Computed values

Q: What does PET-OMat-S (machine-learned potential) give for Ta3Mn in Cmmm (on the lattice of W3Mn) (remark: without LO-TO splitting)?
A: The maximum zone-center phonon frequency (no LO-TO splitting) is 284 1/cm.

Task: estimate the DFT (r2SCAN) result for rhombohedral BeZnS$_{2}$ in R3m ((0001) biaxial strain, ε = +1.6%).
Answer: relative change in the (0001) interplanar spacing -0.779 %

Task: estimate the hybrid DFT (HSE06) result for GaAl3BAs5 in R3m (-1.5% biaxial strain in the (0001) plane).
Answer: calculated minimum direct band gap 0.996 eV, energy relative to the unstrained structure 5.361 meV per atom and mean in-plane normal stress in the tension-positive convention -2.774 GPa

Q: What does DFT (r2SCAN) give for monoclinic In$_{3}$Al$_{2}$GaN$_{6}$ in C2/m?
A: The directional harmonic mean hole mass ⟨1/m$_{h}$*⟩⁻¹ is 0.584 m_0, the G$_{VRH}$ is 129.5 GPa, the VRH Young's modulus is 324.5 GPa, the Poisson's ratio (Voigt–Reuss–Hill average) is 0.253 and the polycrystalline P-wave velocity is 7.375 km s⁻¹.

Task: estimate the DFT (PBEsol) result for tetragonal Ag$_{2}$Ru$_{5}$ in I4/mmm (in the unit cell of Ag$_{2}$Cu$_{5}$).
Answer: DOS within ~0.2 eV of E$_{F}$ 0.902 states/eV per atom

Q: What does SevenNet-0 (machine-learned potential) give for hexagonal Mn$_{3}$Ge in P6$_{3}$/mmc (remark: without LO-TO splitting)?
A: The maximum zone-center phonon frequency (no LO-TO splitting) is 243 1/cm.

Task: estimate the hybrid DFT (HSE06) result for Cs2NaAsCl6 in Fm-3m.
Answer: density 3.202 g/cm3, mean distance to the closest neighbouring atom 2.781 angstrom, a 10.61 angstrom and average nearest-neighbor distance around Cl (CN = 2) 2.653 angstrom

Q: What does SOGGA11 give for tetragonal SrNb$_{2}$Si$_{2}$C in P4/mmm?
A: The DOS within ~0.2 eV of E$_{F}$ is 0.498 states/eV per atom, the G$_{VRH}$ is 72.67 GPa, the VRH Young's modulus is 179.8 GPa, the single-crystal elastic constant C11 is 262.2 GPa, the single-crystal elastic constant C12 is 87.32 GPa and the single-crystal elastic constant C13 is 49.29 GPa.